First-principles data

According to r²SCAN, VS (P63mc) (↑↑ spin arrangement) has a DOS within ~0.4 eV of E_F of 0.539 states/eV per atom, a spin polarization around the Fermi energy of 70.67 % and a maximum spin magnetic moment on a single atom of 2.284 μ_B.
According to r2SCAN+rVV10, Sn2WMoSe8 (P3m1) (+4.5% shear strain between [0001] and [1-100]) has a DOS within ~0.4 eV of E_F of 0.231 states/eV per atom.
At the rev-vdW-DF2 level, HfPt4Se7Te3 (P3m1) (lattice fixed to that of HfSn4Se7Te3) shows a DOS within ~0.4 eV of E_F of 0.313 states/eV per atom.
According to SCAN, ZrTa3C2 (C2/m) (lattice fixed to that of TiTa3C2) has a DOS within ~0.4 eV of E_F of 0.442 states/eV per atom.
According to AM05, W3GaC2 (P63/mmc) has a DOS within ~0.4 eV of E_F of 0.595 states/eV per atom.
At the r2SCAN+D3(BJ) level, C3Te2 (Cmce) (under 2 GPa pressure) shows a DOS within ~0.4 eV of E_F of 0.212 states/eV per atom.
At the HSE06 level, CuAu-I-type PtMn ((100) plane strained biaxially by +3%) (remark: doubtful: the run may have ended in a false, metastable or unconverged electronic or spin state) shows a DOS within ~0.4 eV of E_F of 0.282 states/eV per atom.
At the r²SCAN level, Cr2AgCu (P4/mmm) shows a DOS within ~0.4 eV of E_F of 0.553 states/eV per atom and a maximum spin magnetic moment on a single atom of 3.530 μ_B.
According to GGA-PBEsol, orthorhombic perovskite SrMoO3 (Imma) ((001) plane strained biaxially by +0.8%) has a DOS within ~0.4 eV of E_F of 0.369 states/eV per atom, an energy relative to the unstrained structure of 1.496 meV/atom and an avg. in-plane stress (+ = tension) of 2.414 GPa.
According to GGA-PBEsol, ZrTaSiSn (P3m1) has a DOS within ~0.4 eV of E_F of 0.494 states/eV per atom.
At the r²SCAN level, Zr3VTa6Si8 (P1) shows a DOS within ~0.4 eV of E_F of 0.398 states/eV per atom and a spin polarization around the Fermi energy of 26.28 %.
According to LDA, Cu2SnSb (Pmc21) (lattice fixed to that of Au2SnSb) (remark: doubtful) has a DOS within ~0.4 eV of E_F of 0.459 states/eV per atom.
According to r²SCAN, Hf2Nb2WC5 (R3m) (R3m atomic arrangement with 20% mixed pairs) has a DOS within ~0.4 eV of E_F of 0.274 states/eV per atom.
At the rev-vdW-DF2 level, Nb4Mo2Si3Ge (Amm2) shows a DOS within ~0.4 eV of E_F of 0.637 states/eV per atom.
According to GGA-PBEsol, Nb6C5P (P-31m) has a DOS within ~0.4 eV of E_F of 0.471 states/eV per atom.
At the GGA-PBEsol level, Ti8Ru3Cu5 (P4mm) shows a DOS within ~0.4 eV of E_F of 0.991 states/eV per atom.
According to GFN1-xTB (tight binding), W2Se (C2/m) has a DOS within ~0.4 eV of E_F of 0.551 states/eV per atom.
At the GGA-PBEsol level, W5S6 (P-31c) (lattice fixed to that of Cr5S6) shows a DOS within ~0.4 eV of E_F of 0.719 states/eV per atom.
At the LAK level, WCo2Cu (I4/mmm) (under 5 GPa pressure) (remark: doubtful: the cells may be in different spin or electronic states, so their differences needn't come from the stated change) shows a DOS within ~0.4 eV of E_F of 0.516 states/eV per atom.
At the AM05 level, CaScMn2Ge2 (P-3m1) (spins 120° spiral) shows a DOS within ~0.4 eV of E_F of 0.855 states/eV per atom, a maximum spin magnetic moment on a single atom of 3.005 μ_B and an energy relative to the solution from a ferromagnetic initial guess of 28.28 meV per Mn atom.
According to optB88-vdW, K4NiO4 (C2/m) (no spin) has a DOS within ~0.4 eV of E_F of 1.199 states/eV per atom.
At the r²SCAN level, In5AlN3Sb3 (P3m1) shows a DOS within ~0.4 eV of E_F of 0.295 states/eV per atom.
According to mBEEF, Pd9Ni2Au (P4/mmm) (under 12 GPa pressure) has a DOS within ~0.4 eV of E_F of 1.054 states/eV per atom, a spin polarization around the Fermi energy of -40.74 % and a maximum spin magnetic moment on a single atom of 1.049 μ_B.
At the r2SCAN+rVV10 level, SnSTe (Pm) (Pm order with 43% unlike pairs) (remark: doubtful: a label or description may not fit the structure that was computed) shows a DOS within ~0.4 eV of E_F of 0.227 states/eV per atom and an E − E(Aem2 ordering) of -40.41 meV/atom.
At the BEEF-vdW level, LaNi7O12 (Im-3) (at 6 GPa) shows a DOS within ~0.4 eV of E_F of 0.577 states/eV per atom, a spin polarization around the Fermi energy of -24.85 % and a maximum spin magnetic moment on a single atom of 0.551 μ_B.
At the MS2 level, Ta2NbWCo8 (P-4m2) shows a DOS within ~0.4 eV of E_F of 1.344 states/eV per atom.
At the r²SCAN level, Tl2BiO5 (C2/c) shows a DOS within ~0.4 eV of E_F of 0.191 states/eV per atom.
According to GGA-PBEsol, TaV2Rh3Ni6 (C2/m) ((100) plane strained biaxially by +1.5%) has a DOS within ~0.4 eV of E_F of 0.964 states/eV per atom, an energy relative to the unstrained structure of 8.157 meV/atom and an avg. in-plane stress (+ = tension) of 6.922 GPa.
At the rMS-RPBEl level, Ca4PtAg (C2/c) ((001) plane strained biaxially by +2.4%) shows a DOS within ~0.4 eV of E_F of 0.627 states/eV per atom.
At the AM05 level, orthorhombic TiNiSi (shear strain of +3.6% between the [010] and [001] directions) shows a DOS within ~0.4 eV of E_F of 0.541 states/eV per atom.
According to HSE06, CePd2Al3In5 (Cm) (biaxially strained by +3% in the (100) plane, cell otherwise fixed) has a DOS within ~0.4 eV of E_F of 0.237 states/eV per atom, a spin polarization around the Fermi energy of 1.08 % and a maximum spin magnetic moment on a single atom of 1.025 μ_B.
According to GGA-PBEsol, Ti2TaNbCo12 (P4/mmm) (-1.6% strain applied along the [100] axis) has a DOS within ~0.4 eV of E_F of 1.244 states/eV per atom, an energy relative to the unstrained structure of 2.141 meV/atom and a uniaxial stress (tension positive) of -3.648 GPa.